At the PBE0-D3(BJ) level, the gas-phase reaction HfF3(OH) → HfF2(OH) + F shows a Hf-F distance to the leaving ligand in the reactant of 1.896 Å, a total Wiberg-Mayer bond order to the leaving ligand of 0.82, a relaxed force constant of the bond that breaks of 417 N/m, a Bader charge on the leaving ligand in the reactant of -0.71 e and an electronic dissociation energy to unrelaxed fragments of 674 kJ/mol.